Simulation summary

| formula | space group | case | method | cleaving energy [J/m²] |
|---|---|---|---|---|
| In2PbF4 | I4/mmm | free-standing 2D crystal, 3 layers | vdW-DF3-opt1 | 0.42 |
| Ni5SiSe2 | I4/mmm | sheet, 3 layers | r2SCAN+D3(BJ) | 0.67 |
| TlBr | Cmcm | free-standing 2D crystal, 4 layers | r2SCAN+rVV10 | 0.39 |
| MgSnSi2O6 | R3 | free-standing 2D crystal, 3 layers | r2SCAN+D3(BJ) | 0.43 |